formula  space group  case  theory  result
manganese rhodium telluride (MnRhTe)  F-43m, #216  (1 1 0)-oriented surface, 6.4 Å film  hybrid DFT (HSE06)  net magnetic moment μ 1.35 μ_B/atom
ZrPt2S3Se3  P3m1  Te substituting for Se (site 2 of 3), 1 in 12  r2SCAN+D3(BJ)  substitution energy 0.30 eV
Al2BPAs2  P3m1, #156  (11-20)-oriented surface, 7.5 Å film  DFT (r2SCAN)  ionization potential 5.39 eV
Mg5NiRh5P  P1  far pair  DFT (r2SCAN)  density of states within about 0.4 eV of the Fermi energy 0.296 states/eV per atom